crystal	system	theory	remark	thermodynamic threshold (T = 0 K) [eV]
the gas-phase dissociative ionization e⁻ + Hacnac → CH3NHC(CH2)CHC(O)CH3⁺ (rearranged) + H + 2 e⁻	parent molecule: 4-methylamino-3-penten-2-one	PBE0-D3(BJ)//ωB97X-D3(BJ)	-	10.70
gas-phase ion-pair formation e⁻ + BBr3(thf) → BBr2(thf)⁺ + Br⁻ + e⁻	thf: tetrahydrofuran	PBE0-D3(BJ)//ωB97X-D3(BJ)	not checked against measurements	5.85
dissociative ionization of gas-phase WOS2 by electron impact to give WOS⁺ + S + 2e⁻	-	ωB97M-V//ωB97X-D3(BJ)	not checked against measurements	12.91
gas-phase dissociative electron attachment e⁻ + SiH2Et2 → SiH2Et + C2H5⁻	-	B2GP-PLYP-D3(BJ)//ωB97X-D3(BJ)	not checked against measurements	3.90
gas-phase dissociative electron attachment e⁻ + GaCl2(OiPr) → GaCl(OiPr)⁻ + Cl	-	r2SCAN-D4//ωB97X-D3(BJ)	not checked against measurements	1.57
the gas-phase dissociative ionization e⁻ + ZnH(iPr) → ZnH + iPr⁺ + 2 e⁻	-	B2GP-PLYP-D3(BJ)//ωB97X-D3(BJ)	not checked against measurements	9.96
dissociative ionization of gas-phase GeF2Br2 by electron impact to give GeFBr2⁺ + F + 2e⁻	-	r2SCAN-D4//ωB97X-D3(BJ)	not checked against measurements	13.61
gas-phase dissociative ionization e⁻ + Hf(OMe)4(NCMe) → Hf(OMe)3(NCMe) + OCH3⁺ (rearranged) + 2 e⁻	NCMe: acetonitrile	r2SCAN-D4//ωB97X-D3(BJ)	not checked against measurements	11.36
reaction SnOBr2(g) + e⁻ → SnBr2⁺(g) + O⁻(g) + e⁻	-	CCSD(T)//ωB97X-D3(BJ)	not checked against measurements	10.63
electron-impact fragmentation of ZrCl(NH2)2 gas into the positive ion ZrCl(NH2)⁺ and the negative ion NH2⁻	-	PBE0-D3(BJ)//ωB97X-D3(BJ)	not checked against measurements	10.46
the gas-phase dissociative electron attachment e⁻ + Ti(NHMe)(OMe)3 → Ti(OMe)3⁻ + NHMe	-	ωB97M-V//ωB97X-D3(BJ)	not checked against measurements	2.97
gas-phase dissociative electron attachment e⁻ + CH2=C=O → CO + CH2⁻	parent molecule: ketene	PBE0-D3(BJ)//ωB97X-D3(BJ)	not checked against measurements	3.07
gas-phase dissociative ionization e⁻ + Si(CH2SiMe3)(OMe)3 → Si(OMe)3⁺ + CH2SiMe3 + 2 e⁻	-	r2SCAN-D4//ωB97X-D3(BJ)	not checked against measurements	10.08
dissociative ionization of gas-phase Si2HCl5 by electron impact to give SiHCl2SiCl2⁺ + Cl + 2e⁻	parent molecule: pentachlorodisilane	B2GP-PLYP-D3(BJ)//ωB97X-D3(BJ)	not checked against measurements	11.97
dissociative attachment process e + SnOBr → O⁻ + SnBr in the gas phase	-	B2GP-PLYP-D3(BJ)//ωB97X-D3(BJ)	not checked against measurements	1.89
electron-impact fragmentation of CuCl(NH2) gas into the positive ion CuCl⁺ and the negative ion NH2⁻	-	B2GP-PLYP-D3(BJ)//ωB97X-D3(BJ)	not checked against measurements; the double hybrid and the other functionals disagree	10.98
gas-phase dissociative electron attachment e⁻ + SiF2(OiPr) → SiF2⁻ + OiPr	-	r2SCAN-D4//ωB97X-D3(BJ)	not checked against measurements	2.57
the gas-phase dissociative electron attachment e⁻ + SnF2(NH2)2 → SnF2(NH2)⁻ + NH2	-	r2SCAN-D4//ωB97X-D3(BJ)	not checked against measurements	-0.26
gas-phase ion-pair formation e⁻ + SiMe3(NH2) → SiMe3⁺ + NH2⁻ + e⁻	-	ωB97M-V//ωB97X-D3(BJ)	not checked against measurements	10.10
gas-phase dissociative electron attachment e⁻ + SiMe3(NH2) → SiMe3 + NH2⁻	-	CCSD(T)//ωB97X-D3(BJ)	not checked against measurements	3.92
reaction GeCl2(OH)(g) + e⁻ → GeCl(OH)⁻(g) + Cl(g)	-	PBE0-D3(BJ)//ωB97X-D3(BJ)	not checked against measurements	1.10
dissociative attachment process e + SnBr4 → Br⁻ + SnBr3 in the gas phase	-	PBE0-D3(BJ)//ωB97X-D3(BJ)	not checked against measurements	-0.36
neutral loss of CO on electron ionization of gaseous FeBr(CO)3 (products: FeBr(CO)2⁺ + CO + 2 e⁻)	-	ωB97M-V//ωB97X-D3(BJ)	not checked against measurements; far from the other functionals; a ground state's spin is unsure	8.26
dissociative ionization of gas-phase OsOF4 by electron impact to give OsF4⁺ + O + 2e⁻	-	B2GP-PLYP-D3(BJ)//ωB97X-D3(BJ)	not checked against measurements; a ground state's spin is unsure	16.22
H⁺ fragment ion production via e⁻ + ReH2 → ReH + H⁺ + 2e⁻ in the gas phase	-	r2SCAN-D4//ωB97X-D3(BJ)	not checked against measurements; a ground state's spin is unsure	16.45
gas-phase dissociative ionization e⁻ + RuCpMe(CO) → RuCp(CO) + CH3⁺ + 2 e⁻	-	ωB97M-V//ωB97X-D3(BJ)	not checked against measurements	12.23
reaction CuO2(g) + e⁻ → CuO⁻(g) + O(g)	-	r2SCAN-D4//ωB97X-D3(BJ)	not checked against measurements; the double hybrid and the other functionals disagree; a ground state's spin is unsure	1.59
gas-phase dissociative electron attachment e⁻ + AlMe2(GeH3) → AlMe2 + GeH3⁻	-	B2GP-PLYP-D3(BJ)//ωB97X-D3(BJ)	not checked against measurements	1.47
the gas-phase dissociative ionization e⁻ + NbFCl → NbCl + F⁺ + 2 e⁻	-	CCSD(T)//ωB97X-D3(BJ)	not checked against measurements	23.90
H⁺ fragment ion production via e⁻ + BH3(OH2) → BH2(OH2) + H⁺ + 2e⁻ in the gas phase	-	B2GP-PLYP-D3(BJ)//ωB97X-D3(BJ)	not checked against measurements	17.89
gas-phase dissociative electron attachment e⁻ + n-C3F7OCF=CF2 → CF3CF2CFOCFCF2 + F⁻	parent molecule: perfluoro(propyl vinyl ether)	PBE0-D3(BJ)//ωB97X-D3(BJ)	not checked against measurements	1.75
gas-phase dissociative electron attachment e⁻ + BHMeCl → BMeCl⁻ + H	-	ωB97M-V//ωB97X-D3(BJ)	not checked against measurements	3.80